r2SCAN+rVV10 predicts that vanadium on W's site in free-standing monolayer WSe2 (2H) under 2% biaxial compression (remark: a lower bound, as the guest's own compounds aren't counted; not checked against measurements) has a formation energy when neutral (W-rich, with V from bcc V) of -0.31 eV and a formation energy when neutral (Se-rich, with V from bcc V) of -1.89 eV.